r²SCAN predicts that the Pd-Zn-Al compound Pd₉ZnAl₂ (P4/mmm, #123) has a mean Bader basin volume V_Bader of Pd of 16.5 Å^3, a mean Bader basin volume V_Bader of Zn of 11.3 Å^3 and a mean Bader basin volume V_Bader of Al of 7.0 Å^3.

r²SCAN predicts that the Fe-Au-Al compound FeAuAl₂ (P4/mmm, #123) has a Fe 3d orbital occupancy per atom of 7.1, an E_F-referenced center of mass of the occupied Fe 3d partial DOS of -2.00 eV, an Au 5d orbital occupancy per atom of 9.6, an E_F-referenced center of mass of the occupied Au 5d partial DOS of -6.13 eV, an Al 3p orbital occupancy per atom of 2.4 and an E_F-referenced center of mass of the occupied Al 3p partial DOS of -4.70 eV.

r²SCAN predicts that Heusler Co₂GaTa has a density of states at the Fermi level with spin-orbit coupling of 0.19 per eV per atom.

r²SCAN predicts that F₂NaO₂Re (Cmcm, #63) has a plasma frequency ω_p of 3.48 eV, a r.m.s. Fermi speed of 5.52 ×10⁵ m/s, a figure of merit ρ_0λ of 24.7 ×10⁻¹⁶ Ω m², a minimum plasma frequency of 0.08 eV, a max. plasma freq. of 5.26 eV and a ρ × λ (best axis) of 13.9 ×10⁻¹⁶ Ω m².

r²SCAN gives Gd₂IrO₂OsP₂ (P4̄m2, #115) a plasma frequency ω_p of 2.97 eV, a r.m.s. Fermi speed of 6.19 ×10⁵ m/s, a figure of merit ρ_0λ of 34.5 ×10⁻¹⁶ Ω m², a minimum plasma frequency of 0.55 eV, a max. plasma freq. of 3.62 eV and a ρ × λ (best axis) of 23.3 ×10⁻¹⁶ Ω m².

r²SCAN predicts that the Sc-Mg-Pt-Ga compound Sc₂MgPt₄Ga (P4/mmm, #123) has a reflectance at 450 nm of 39 %, a reflectance at 550 nm of 59 %, a reflectance at 633 nm of 68 % and a reflectance at 650 nm of 69 %.

r²SCAN+U+rVV10 shifted to the HSE06 gap gives the cesium lithium chromium bromide Cs₃LiCr₂Br₉ (P3̄m1, #164) a n_o(589 nm) of 2.07 and a refractive index along the c axis at 589 nm of 1.80.

r²SCAN gives the ytterbium chromium antimonide YbCrSb₃ (Pbcm, #57) a nearest-neighbour Cr–Sb distance of 2.76 Å, a distance between nearest antimony atoms of 3.05 Å and a nearest-neighbour Yb–Sb distance of 3.19 Å.

r²SCAN+rVV10 gives RbAg4Cl7 (Immm) a reflectance at 450 nm of 2 %, a reflectance at 550 nm of 3 %, a reflectance at 633 nm of 18 % and a reflectance at 650 nm of 22 %.

r²SCAN gives Chevrel-phase LaMo₆Se₈ an absolute value of the nuclear quadrupole coupling constant of molybdenum of 1.71 MHz and a highest ν_NQR(Mo) of 0.490 MHz.

r²SCAN+rVV10 predicts that Rb4GeSiTe6 (P1) has an E_hull of 19 meV per atom, a cohesive energy per atom of 3.04 eV per atom, a density ρ of 4.15 g/cc and a formation energy per atom including spin-orbit coupling of -0.769 eV per atom.

r²SCAN gives Pa2Pu3ZrN6 (C2/m) a mean atoms-in-molecules (AIM) charge on Pa of 2.19 e, a mean atoms-in-molecules (AIM) charge on Pu of 1.41 e, a mean atoms-in-molecules (AIM) charge on Zr of 2.06 e and a mean atoms-in-molecules (AIM) charge on N of -1.78 e.

r²SCAN gives the La-Sc-Mg compound LaScMg₆ (P4/mmm, #123) (remark: metallic, and in good metals electrons carry most of the heat) an electron thermal conductivity k_e at room temperature (WF law) of 35 W m⁻¹ K⁻¹, a B/G ratio of 1.40, a longitudinal sound velocity of 5.35 km s⁻¹, a shear wave velocity of 3.24 km s⁻¹, an average acoustic velocity of 3.58 km s⁻¹, a T_Debye of 367 K and a theoretical minimum κ_L of 0.78 W m⁻¹ K⁻¹.

r²SCAN gives the Ti-Ni-Rh-Sn compound TiNiRhSn (I4̄m2, #119) a mean Bader basin volume V_Bader of Ti of 9.9 Å^3, a mean Bader basin volume V_Bader of Ni of 13.6 Å^3, a mean Bader basin volume V_Bader of Rh of 18.9 Å^3 and a mean Bader basin volume V_Bader of Sn of 17.3 Å^3.

r²SCAN predicts that Mg7Zn5 (C2/m) has an elastic modulus c11 of 65.5 GPa, an elastic modulus c12 of 41.0 GPa, an elastic modulus c13 of 43.2 GPa, an elastic modulus c22 of 103 GPa, an elastic modulus c23 of 27.6 GPa and an elastic modulus c33 of 87.6 GPa.

r²SCAN with spin–orbit coupling gives BBiF₁₀Sr (P2₁/c, #14) a VB spin splitting of 0.00 meV, a linear-in-k valence-band spin-splitting parameter of 0.00 eV Å, a CB spin splitting of 0.00 meV and a SOC-induced spin-splitting parameter α (conduction band) of 0.00 eV Å.